ScBi2FeO6 (scandium bismuth iron oxide) in R3, biaxial ε_∥ = +1.5%, (0001) plane
functional: LDA+U
remark: not the ground state
maximum site-projected spin moment: 4.204 μB